Calculated properties

When intermetallic La2Ag3GaAl4 in P-4m2, no. 115 is calculated with r2SCAN (remark: metallic, and in good metals electrons carry most of the heat), the K/G is 2.01, the speed of sound (longitudinal) is 4.72 km s⁻¹, the shear sound velocity is 2.58 km s⁻¹, the mean acoustic wave velocity is 2.88 km s⁻¹, the Debye temperature is 310 K and the theoretical minimum κ_L is 0.72 W m⁻¹ K⁻¹. When hexagonal Fe2P is calculated with r2SCAN (remark: metallic, and in good metals electrons carry most of the heat), the K/G is 1.93, the speed of sound (longitudinal) is 7.28 km s⁻¹, the shear sound velocity is 4.03 km s⁻¹, the mean acoustic wave velocity is 4.49 km s⁻¹, the Debye temperature is 602 K and the theoretical minimum κ_L is 1.7 W m⁻¹ K⁻¹. We ran r2SCAN on calcium nickel silicide (CaNi4Si2) in P42/mnm, no. 136 (remark: metallic, and in good metals electrons carry most of the heat) and found that its K/G is 2.04, its speed of sound (longitudinal) is 6.50 km s⁻¹, its shear sound velocity is 3.54 km s⁻¹, its mean acoustic wave velocity is 3.95 km s⁻¹, its Debye temperature is 497 K and its theoretical minimum κ_L is 1.4 W m⁻¹ K⁻¹. We ran r2SCAN on Nb2CoSi2 in C2/m (remark: metallic, and in good metals electrons carry most of the heat) and found that its K/G is 1.72, its speed of sound (longitudinal) is 7.27 km s⁻¹, its shear sound velocity is 4.16 km s⁻¹, its mean acoustic wave velocity is 4.62 km s⁻¹, its Debye temperature is 569 K and its theoretical minimum κ_L is 1.5 W m⁻¹ K⁻¹. When intermetallic Mn3Co2 in R-3m, no. 166 is calculated with r2SCAN (remark: metallic, and in good metals electrons carry most of the heat), the K/G is 1.55, the speed of sound (longitudinal) is 5.48 km s⁻¹, the shear sound velocity is 3.23 km s⁻¹, the mean acoustic wave velocity is 3.58 km s⁻¹, the Debye temperature is 461 K and the theoretical minimum κ_L is 1.2 W m⁻¹ K⁻¹. When intermetallic LaScAl4 in R-3m, no. 166 is calculated with r2SCAN (remark: metallic, and in good metals electrons carry most of the heat), the K/G is 1.47, the speed of sound (longitudinal) is 6.13 km s⁻¹, the shear sound velocity is 3.66 km s⁻¹, the mean acoustic wave velocity is 4.05 km s⁻¹, the Debye temperature is 441 K and the theoretical minimum κ_L is 1.0 W m⁻¹ K⁻¹. When Sr2SnIrO6 in P21/c is calculated with r2SCAN, the K/G is 2.46, the speed of sound (longitudinal) is 5.95 km s⁻¹, the shear sound velocity is 3.06 km s⁻¹, the mean acoustic wave velocity is 3.42 km s⁻¹, the Debye temperature is 435 K and the theoretical minimum κ_L is 1.2 W m⁻¹ K⁻¹. We ran r2SCAN+rVV10 on La8PtP3Te4 in R-3m (remark: metallic, and in good metals electrons carry most of the heat) and found that its K/G is 1.86, its speed of sound (longitudinal) is 4.18 km s⁻¹, its shear sound velocity is 2.34 km s⁻¹, its mean acoustic wave velocity is 2.60 km s⁻¹, its Debye temperature is 248 K and its theoretical minimum κ_L is 0.50 W m⁻¹ K⁻¹.